Simulation summary

triclinic CuTa2O6 [P-1], (001) surface plane, 5.9 Å film; HSE06 (remark: not the ground state); IP: 6.52 eV